Calculated properties

## amorphous Al2O3-doped SiO2 (17 mol% Al2O3)
r2SCAN meta-GGA results
remark: a learned potential made the glass
form. energy: -2.949 eV/atom

## amorphous Si46Y37Al11La6 oxide
r2SCAN meta-GGA results
remark: a learned potential made the glass
form. energy: -3.328 eV/atom

## amorphous Ge18Se65.6S16.4
r2SCAN+D3 results
remark: a learned potential made the glass
form. energy: -0.089 eV/atom

## amorphous La2O3/Al2O3-doped SiO2 (14.3 mol% La2O3 and 9.9 mol% Al2O3)
r2SCAN meta-GGA results
remark: a learned potential made the glass
form. energy: -3.149 eV/atom

## amorphous Se60Si19Ga14Ge7
r2SCAN+D3 results
remark: a learned potential made the glass
form. energy: -0.396 eV/atom

## amorphous Si71Mg20Al9 oxide
r2SCAN meta-GGA results
remark: a learned potential made the glass
form. energy: -2.922 eV/atom

## amorphous Sb16Ga11Te56.2Se16.8
r2SCAN+D3 results
remark: a learned potential made the glass
form. energy: -0.117 eV/atom

## amorphous Mg56Si44 oxynitride with 39% N
r2SCAN meta-GGA results
remark: a learned potential made the glass
form. energy: -2.150 eV/atom